Calculations on cubic Laves phase HfCo₂ with vdW-DF2 yield a site-resolved spin magnetic moment of Hf of 0.12 Bohr magnetons and a site-resolved spin magnetic moment of Co of 0.72 Bohr magnetons.